DFT results

rhombohedral thallium aluminum oxide TlAlO2 [R32] (carriers: electrons) was studied in PBEsol, with HSE06's band energies, where its electron mobility from full matrix elements, along the best axis equals 36 cm²/(V s), its electron mobility in the basal plane, where the crystal is tetragonal, trigonal or hexagonal equals 36 cm²/(V s), its electron mobility along c, where the crystal is tetragonal, trigonal or hexagonal equals 5 cm²/(V s), its weighted electron mobility, the mobility times the density-of-states mass to the power 3/2 equals 58 cm²/(V s), its momentum relaxation time of electrons equals 9 fs and its size of the Seebeck coefficient with 10¹⁸ electrons per cm³, by that model equals 510 μV/K. Li2NiIr2Zn [Amm2] was studied in r2SCAN meta-GGA, where its energy of formation equals -0.18 eV per atom. Within r2SCAN meta-GGA, LuMo5ReSe2S6 [P1] is found to have a shear modulus of 43 GPa and a Young's modulus of 112 GPa. tetragonal magnesium mercury telluride Mg3HgTe4 [I-42m] was studied in r2SCAN+rVV10, where its shear modulus equals 13 GPa and its Young's modulus equals 35 GPa. Zn3CoS4 [I-42m] (temperature: 300) was studied in r2SCAN meta-GGA (remark: without scattering by spins), where its lattice thermal conductivity in its best direction at 300 K by the Boltzmann equation in r2SCAN equals 36.73 W/(m K), its mean lattice thermal conductivity with one isotope of each element at 300 K by the Boltzmann equation in r2SCAN equals 39.98 W/(m K), its lattice thermal conductivity along a at 300 K by the Boltzmann equation in r2SCAN equals 36.73 W/(m K), its lattice thermal conductivity along b at 300 K by the Boltzmann equation in r2SCAN equals 36.73 W/(m K) and its lattice thermal conductivity along c at 300 K by the Boltzmann equation in r2SCAN equals 36.11 W/(m K). Within r2SCAN+rVV10, Y15Bi4Mg5AsSe15 [R-3m] is found to have a calculated band gap of 0.00 eV. cubic strontium titanium niobium oxide Sr4TiNb3O12 [Im-3m] was studied in r2SCAN meta-GGA, where its density equals 5.61 g/cm³, its energy above competing phases equals 4 meV/atom, its cohesive energy equals 6.45 eV/atom and its states at Fermi level equals 0.23 per eV per atom. monoclinic yttrium bismuth aluminum oxide Y3BiAl2O9 [P2_1/c] was studied in r2SCAN meta-GGA, where its energy of formation equals -3.25 eV per atom. Within r2SCAN meta-GGA, tetragonal neodymium bismuth hafnium oxide Nd2BiHfO4 [P4/mmm] (remark: 4f levels left out) is found to have a calculated band gap of 0.00 eV. Within r2SCAN meta-GGA, rhombohedral zinc metasilicate [R3c] is found to have a largest coupling of a longitudinal thickness vibration of 12.2 %, a largest longitudinal piezoelectric strain coefficient of 12.8 pC/N, a largest longitudinal piezoelectric stress coefficient of 4.82 C/m², a largest transverse coefficient e31,f of a clamped film of 1.57 C/m², a largest longitudinal piezoelectric voltage coefficient of 27.3 mV m/N and a largest harvesting figure e31,f²/ε of 12.5 GPa. Within r2SCAN meta-GGA, tetragonal Fe-Pd compound Fe3Pd2 [I4/mmm] is found to have a density of 9.40 g/cm³, an energy above competing phases of 25 meV/atom, a cohesive energy of 4.52 eV/atom and a states at Fermi level of 0.56 per eV per atom. hexagonal PbLa4Si3O13 [P6_3] (temperature: 300) was studied in Boltzmann equation in r2SCAN, where its mean lattice thermal conductivity in r2SCAN at 300 K equals 1.1 W/(m K), its lattice thermal conductivity in its worst direction at 300 K by the Boltzmann equation in r2SCAN equals 1.01 W/(m K), its ratio of the best direction's lattice thermal conductivity to the worst's at 300 K by the Boltzmann equation in r2SCAN equals 1.28, its mean width of the phonons, as a share of their frequency, in r2SCAN at 300 K equals 5.1 % and its share of the lattice thermal conductivity that is tunnelling between modes at 300 K by the Boltzmann equation in r2SCAN equals 49.85 %. FrH [Fm-3m] was studied in r2SCAN meta-GGA, where its least direct gap in r2SCAN, from whose bands the model starts equals 2.30 eV. triclinic Ag2VO2(AsO4) [P-1] was studied in HSE06 hybrid DFT, where its calculated least direct gap equals 2.96 eV and its calculated band gap with spin-orbit coupling equals 2.89 eV. Within r2SCAN meta-GGA, monoclinic calcium iron osmium oxide Ca2FeOsO6 [P2_1/c] (gap: own, wavelength: 589, thickness: 50) is found to have a calculated height of the onset of absorption above the band gap of 0.04 eV, a calculated Kane energy of the transition across the least direct gap of 0.23 eV, a refractive index at 589 nm of 3.01 and a birefringence at 589 nm of 0.056. tetragonal calcium lanthanum silver oxide CaLaAg2O4 [P4/mmm] was studied in DFT (PBEsol), where its density equals 6.76 g/cm³, its energy above competing phases equals 207 meV/atom and its states at Fermi level equals 0.12 per eV per atom.